a Ga dangling bond (backed by three N) with Si in place of the Ga near the interface of Si3N4 on the polar faces of GaN, 0.6 Å into the GaN from interface 1, the Ga face, (0001), of GaN against Si3N4
functional: DFT-HSE06
remark: one site in one model
nearest-neighbour distance of the Si atom (Si–N), q = 0: 1.882 Å
IAO atomic charge of Si for the defect in charge state 0: 0.67 e